First-principles data

Compound, Symmetry, System, Theory, Remark, Substitution energy E_sub [eV]
In4Ga4SeTe7, Pm, "Si-on-Ga substitution (Si(Ga)) (site 2 of 4), on 1 of 8 sublattice sites", SevenNet-l3i5 (machine-learned potential), doubtful: it includes the strain energy of another functional's geometry, 1.06
Sn6Ge5Si, P3m1, "Sb-on-Sn substitution (Sb(Sn)) (site 4 of 6), on 1 of 24 sublattice sites", BEEF-vdW, doubtful: it includes the strain energy of another functional's geometry, 0.13
beta-strontium orthosilicate, P2_1/c, "Ga-on-Si substitution (Ga(Si)), on 1 of 4 sublattice sites", r²SCAN, -, 6.06
rock salt indium arsenide, Fm-3m, "Ru-on-In substitution (Ru(In)), on 1 of 16 sublattice sites", PET-OMAD-S (machine-learned potential), -, 0.34
MgO8Cl2, P21/c, "S substituting for O (site 4 of 4), 1 in 32", HSE06, doubtful: it includes the strain energy of another functional's geometry, 2.79
HfNi4Si2, P4_2/mnm, "Ga-on-Si substitution (Ga(Si)), on 1 of 8 sublattice sites", PBEsol, -, 1.14
MgBeSn2As4, I-4, "Ag substituting for Mg, 1 in 4", HSE06, doubtful: it includes the strain energy of another functional's geometry, 2.06
CaMgNiGe2, I-4m2, "Sr-on-Ca substitution (Sr(Ca)), on 1 of 5 sublattice sites", r²SCAN, -, 0.12
NbAu2, P6/mmm, "Pb-on-Au substitution (Pb(Au)), on 1 of 18 sublattice sites", MACE-MPA-0 (machine-learned potential), -, 1.47
HfMn4In, F-43m, "Zr-on-Hf substitution (Zr(Hf)), on 1 of 4 sublattice sites", r²SCAN+rVV10, -, -0.24
YTi2Co3, P4/mmm, "Sc-on-Ti substitution (Sc(Ti)), on 1 of 8 sublattice sites", SOGGA, doubtful: it includes the strain energy of another functional's geometry, 1.15
PtSe2 (platinum diselenide), -, "Al-on-Pt substitution (Al(Pt)) in a sheet, on 1 of 12 sublattice sites", PET-OMAD-S (machine-learned potential), -, -0.98
SrAu6Ga4, P-6m2, "Sn-on-Ga substitution (Sn(Ga)) (9-fold site), on 1 of 12 sublattice sites", r²SCAN, -, 0.29
Sn4GeS4Se6, P3m1, "In-on-Sn substitution (In(Sn)) (site 2 of 4), on 1 of 12 sublattice sites", SCAN+rVV10, doubtful: it includes the strain energy of another functional's geometry, 0.29
PuZn2, Fd-3m, "Hf-on-Pu substitution (Hf(Pu)), on 1 of 8 sublattice sites", PET-OMat-S (machine-learned potential), -, 0.34
Li2BeSiTe4, I-4, "Co substituting for Li (site 1 of 2), 1 in 8", r²SCAN, -, 2.82
In3N2P, Cc, "Se-on-P substitution (Se(P)), on 1 of 6 sublattice sites", HSE06, doubtful: it includes the strain energy of another functional's geometry, -0.19
Sc2S3 (scandium(III) sulfide), Fddd, "Bi-on-S substitution (Bi(S)) (site 1 of 2), on 1 of 24 sublattice sites", HSE06, doubtful: it includes the strain energy of another functional's geometry, 4.19
fluorite-type cobalt disilicide, -, "Na-on-Si substitution (Na(Si)), on 1 of 16 sublattice sites", PBEsol, -, 3.52
Y2Pt3AlGe4, P-4m2, "Si-on-Ge substitution (Si(Ge)) (site 3 of 3), on 1 of 16 sublattice sites", PBEsol, -, -0.44
ZrPtGe, P6_3mc, "Sn-on-Ge substitution (Sn(Ge)), on 1 of 12 sublattice sites", r²SCAN+SOC, doubtful: it includes the strain energy of another functional's geometry, 0.44
Hf3ZrSSe7, P3m1, "Te substituting for Se (site 7 of 7), 1 in 21", r²SCAN+D3(BJ), -, 0.93
SrTa4O11, P6322, "V substituting for Ta (site 2 of 2), 1 in 8", r²SCAN+D3(BJ)-ATM, -, 2.82
IrNi6Cu, P4/mmm, "Fe substituting for Ni (next to 4 Ir and 8 Ni), 1 in 24", PBEsol, -, -0.19
Ir4Ni, R-3m, "Ag-on-Ni substitution (Ag(Ni)), on 1 of 7 sublattice sites", PBEsol, -, 0.95
Ti4Pt4GeSi3, I-42m, "Sb-on-Si substitution (Sb(Si)) (site 2 of 2), on 1 of 6 sublattice sites", MACE-MPA-0 (machine-learned potential), -, 0.78
Ta2Se, P4/nmm, "W-on-Ta substitution (W(Ta)) (14-fold site), on 1 of 16 sublattice sites", vdW-DF-cx, doubtful: it includes the strain energy of another functional's geometry, 0.41
A15-type V3Ge, -, "As-on-Ge substitution (As(Ge)), on 1 of 8 sublattice sites", r²SCAN+SOC, -, -0.62
Zr5InPb3, P6_3/mcm, "Cd-on-In substitution (Cd(In)), on 1 of 4 sublattice sites", r²SCAN+SOC, doubtful: it includes the strain energy of another functional's geometry, 0.46
Ba2YB2O6Cl, P21/m, "Sr substituting for Y, 1 in 4", PET-OMat-S (machine-learned potential), -, 2.95
Ca3ZnO, R-3m, "Cl-on-O substitution (Cl(O)), on 1 of 7 sublattice sites", SevenNet-l3i5 (machine-learned potential), -, 2.95
Fe5Al2Si, Fmmm, "In-on-Si substitution (In(Si)), on 1 of 4 sublattice sites", TM, doubtful: it includes the strain energy of another functional's geometry, 3.52